Compound; Symmetry; Functional; Result
Y2CoB10; Pbam; r2SCAN meta-GGA; "reflectance (450 nm) 39 %; reflectance (550 nm) 38 %; reflectance (633 nm) 38 %; reflectance (650 nm) 38 %"
KGdTe4; P4/nbm; r2SCAN+rVV10; mean electron effective mass 0.75 electron masses